formula; symmetry; system; theory; remark; total spin population on the Ge atoms [electrons]; total spin population on the Si atoms [electrons]
zincblende SiGe; F4̄3m; vacant Si site, ordered alloy, spin-1/2 defect with charge +1, symmetry close to C_3v; r2SCAN on HSE06 geometries; sensitive to the k-mesh; 0.71; 0.29